{"formula": "Pb2ZrTiO6", "sg": "Pmm2", "xc": "DFT-PBE", "crystal density [g/cm³]": 7.521, "mean nearest-neighbour distance [Å]": 2.044, "length of lattice vector a [Å]": 4.035, "cell length b [Å]": 7.987, "c [Å]": 4.450, "average distance from the Zr site to its 6 nearest neighbors [Å]": 2.138}
{"formula": "AgMg4As3", "sg": "P-6m2", "xc": "DFT-PBEsol", "crystal density [g/cm³]": 4.077, "mean nearest-neighbour distance [Å]": 2.709, "length of lattice vector a [Å]": 4.566, "c [Å]": 9.696, "average distance from the Ag site to its 6 nearest neighbors [Å]": 2.636}
{"formula": "NbCuCoAg", "sg": "Pmmm", "xc": "DFT-PBEsol", "crystal density [g/cm³]": 9.679, "mean nearest-neighbour distance [Å]": 2.521, "length of lattice vector a [Å]": 3.066, "cell length b [Å]": 4.003, "c [Å]": 4.519, "average distance from the Cu site to its 12 nearest neighbors [Å]": 2.757}
{"formula": "Ag3SeS2", "sg": "P4/mmm", "xc": "DFT-PBE", "crystal density [g/cm³]": 6.962, "mean nearest-neighbour distance [Å]": 2.872, "length of lattice vector a [Å]": 3.104, "c [Å]": 11.56, "average distance from the Ag site to its 12 nearest neighbors [Å]": 2.983}
{"formula": "B2 CsCl", "case": "under biaxial strain of +0.5% in the (001) plane", "xc": "DFT-PBE", "crystal density [g/cm³]": 3.726, "mean nearest-neighbour distance [Å]": 3.653, "minimum distance from Cl to its nearest neighbors [Å]": 3.653, "longest Cl–neighbour distance in the first coordination sphere [Å]": 3.653, "relative change in the (001) interplanar spacing [%]": -0.163, "measured": "unstrained CsCl (cubic, Pm-3m): density 3.97 g/cm³"}
{"formula": "Ta3V2N5", "sg": "Amm2", "xc": "DFT-r2SCAN", "crystal density [g/cm³]": 11.94, "mean nearest-neighbour distance [Å]": 2.153, "length of lattice vector a [Å]": 2.800, "cell length b [Å]": 2.877, "c [Å]": 24.68, "average distance from the V site to its 6 nearest neighbors [Å]": 2.145}
{"formula": "Ca2ZrSnO6", "sg": "P4/mmm", "xc": "DFT-PBEsol", "crystal density [g/cm³]": 4.779, "mean nearest-neighbour distance [Å]": 2.185, "length of lattice vector a [Å]": 4.075, "c [Å]": 8.080, "average distance from the Ca site to its 12 nearest neighbors [Å]": 2.873}
{"formula": "TiAgAl2", "sg": "R3m", "xc": "DFT-PBE", "crystal density [g/cm³]": 5.181, "mean nearest-neighbour distance [Å]": 2.817, "length of lattice vector a [Å]": 2.887, "c [Å]": 27.93, "average distance from the Ag site to its 12 nearest neighbors [Å]": 2.886}
{"formula": "GaF3", "sg": "R-3c", "xc": "DFT-PBEsol", "crystal density [g/cm³]": 4.490, "mean nearest-neighbour distance [Å]": 1.901, "length of lattice vector a [Å]": 4.969, "c [Å]": 13.15, "average distance from the Ga site to its 6 nearest neighbors [Å]": 1.901, "measured": "density 4.47 g/cm³ (rhombohedral), a = 5, c = 12.97 Å (VF3 type)"}
{"formula": "AgVO3", "sg": "Fd-3m", "xc": "DFT-r2SCAN", "crystal density [g/cm³]": 5.729, "mean nearest-neighbour distance [Å]": 1.990, "length of lattice vector a [Å]": 9.862, "average distance from the V site to its 6 nearest neighbors [Å]": 1.856, "measured": "AgVO3 (orthorhombic): density 5200 kg/m³"}
{"formula": "Ga3NAs2", "sg": "I-4m2", "xc": "DFT-PBEsol", "crystal density [g/cm³]": 5.631, "mean nearest-neighbour distance [Å]": 2.243, "length of lattice vector a [Å]": 3.749, "c [Å]": 15.65, "average distance from the Ga site to its first coordination shell [Å]": 2.243}
{"formula": "BaZrS3", "sg": "P63/mmc", "xc": "DFT-PBEsol", "crystal density [g/cm³]": 4.432, "mean nearest-neighbour distance [Å]": 2.708, "length of lattice vector a [Å]": 6.762, "c [Å]": 6.146, "average distance from the S site to its 2 nearest neighbors [Å]": 2.540}